1. vacuum-separated Hf$_{0.5}$Zr$_{0.5}$O$_{2}$ (100) slab containing 7 cation planes and constructed from the tetragonal structure (space group P42/nmc), indices based on a 3.6 × 3.6 × 5.2 Å unit cell, layered Hf/Zr ordering, bare surfaces: r2SCAN+rVV10 (remark: not checked against measurements; the film left that phase as it relaxed, and what it became depends on the search; the k-mesh can miss a band edge) mean ionization potential (IP) of the top and bottom surfaces 5.67 eV, mean electron affinity of the two faces 1.83 eV, computed electronic band gap (counting any surface states) 3.84 eV
2. a free-standing (101) film of 5 cation layers cut from tetragonal (P42/nmc) ZrO2, indexed on a 3.6 × 3.6 × 5.2 Å cell, with 1 × (O replaced by 2 Cl) on each face per 45 Å² cell: r2SCAN+rVV10 (remark: not checked against measurements; the k-mesh can miss a band edge) mean ionization potential (IP) of the top and bottom surfaces 7.85 eV, mean electron affinity of the two faces 3.95 eV, computed electronic band gap (counting any surface states) 3.91 eV
3. vacuum-separated HfO$_{2}$ (110) slab containing 6 cation planes and constructed from the tetragonal structure (space group P42/nmc), indexed with a = 3.6 Å, b = 3.6 Å, c = 5.2 Å, clean (2×1) slab, symmetry fixed: HSE06 on r2SCAN+rVV10 geometries (remark: this method missed its lab check; keeps its phase only while its symmetry is held; the k-mesh can miss a band edge) bulk-referenced ionization potential (average of the two surfaces) 9.04 eV